Computed values

Sr-Mg-Sn compound SrMgSn6 in Amm2, #38
functional: r²SCAN
reflectance dip wavelength: 600 nm
reflectance at the dip minimum: 65 %